Calculated properties

Formula & Space group & Case & Functional & Lowest optical phonon at the zone centre (negative if imaginary) [cm⁻¹] \\
\hline
MoS₂ & - & isolated sheet, uniaxial Δa/a_0 = +1%, with a the shortest lattice vector & GFN1-xTB (tight binding) & 238.7 \\
WMoN₂ & Pmm2 & - & DFT-PBEsol & 111.2 \\
Cd₂Hg₂SeTe₃ & Cm & - & DFT-PBE & 19.75 \\
Cu₂AlGaO₄ & P3̄m1 & - & SevenNet-l3i5 (machine-learned potential) & 61.00 \\
GaAlAsSb & P3m1 & -1% biaxial strain in the (0001) plane & PET-OMAD-S (machine-learned potential) & 51.90 \\
SnGe4SSe4 & C2/m & - & rev-vdW-DF2 & -99.27 \\
Ga₃PAs₂ & Imm2 & using the In₃PAs₂ cell parameters & PET-OMAD-S (machine-learned potential) & 83.27 \\
HfZrS₄ & P4̄m2 & - & DFT-PBE & -67.11 \\